Simulation summary

r2SCAN+rVV10 run on 2H-WTe2, atomically thin sheet, 4L finished: mean nearest-neighbor separation = 2.722 Å, geometric thickness (center to center of the outermost atoms) = 24.96 Å, average layer-to-layer distance = 7.121 Å
DFT-PBEsol run on (010) FeCoB2 surface (space group Pmc21, orthorhombic), 11.7 Å thick layer finished: mean nearest-neighbor separation = 1.926 Å, film thickness t from the outermost nuclear positions = 10.64 Å, shortest nearest-neighbor distance = 1.714 Å
DFT-PBEsol run on (001) rutile WO2 surface, 5.3 Å thick layer finished: mean nearest-neighbor separation = 1.906 Å, film thickness t from the outermost nuclear positions = 3.897 Å, shortest nearest-neighbor distance = 1.887 Å
DFT-PBEsol run on (100) Nb4V2C3N3 surface (space group C2/m, monoclinic), 9.1 Å thick layer finished: mean nearest-neighbor separation = 2.038 Å, film thickness t from the outermost nuclear positions = 7.612 Å, shortest nearest-neighbor distance = 1.922 Å
PBE+D3(BJ) run on Sb6STe8 (space group C2/m, monoclinic), atomically thin sheet, 1-layer slab finished: mean nearest-neighbor separation = 2.981 Å, geometric thickness (center to center of the outermost atoms) = 7.365 Å, a = 4.196 Å, lattice parameter b = 21.83 Å
DFT-PBEsol run on (001) Ruddlesden-Popper Ba2PbO4 surface (space group I4/mmm, tetragonal), 6.6 Å thick layer finished: mean nearest-neighbor separation = 2.346 Å, film thickness t from the outermost nuclear positions = 4.253 Å, shortest nearest-neighbor distance = 2.126 Å
DFT-PBEsol run on Pb2CdS2Se (space group P-3m1), (10-10) surface, 3.6 Å film finished: mean nearest-neighbor separation = 2.590 Å, film thickness t from the outermost nuclear positions = 2.623 Å, shortest nearest-neighbor distance = 2.521 Å
DFT-PBE run on (11-20) WSiC2 surface (space group R3m, rhombohedral), 4.7 Å thick layer finished: mean nearest-neighbor separation = 1.876 Å, film thickness t from the outermost nuclear positions = 3.278 Å, shortest nearest-neighbor distance = 1.809 Å
DFT-PBE run on (010) Al2PAs surface (space group Cm, monoclinic), 7.9 Å thick layer finished: mean nearest-neighbor separation = 2.382 Å, film thickness t from the outermost nuclear positions = 6.553 Å, shortest nearest-neighbor distance = 2.341 Å
DFT-PBEsol run on Sn3SeTe2 (space group P-3m1), (10-10) surface, 3.8 Å film finished: mean nearest-neighbor separation = 2.857 Å, film thickness t from the outermost nuclear positions = 2.082 Å, shortest nearest-neighbor distance = 2.810 Å
DFT-PBE run on PtSeTe (space group P3m1), (11-20) surface, 9.8 Å film finished: mean nearest-neighbor separation = 2.529 Å, film thickness t from the outermost nuclear positions = 8.079 Å, shortest nearest-neighbor distance = 2.428 Å
DFT-PBE run on (100) Pd2Ni3 surface (space group C2/m, monoclinic), 7.4 Å thick layer finished: mean nearest-neighbor separation = 2.520 Å, film thickness t from the outermost nuclear positions = 6.441 Å, shortest nearest-neighbor distance = 2.497 Å